{"compound": "Nb3TaO10", "space_group": "Pm", "method": "DFT-PBE", "remark": "doubtful: it includes the strain energy of another functional's geometry", "energy of mixing ΔE_mix (reference states: Ta2O5 and Nb2O5, both in space group Pmmn) [meV/atom]": 2.107}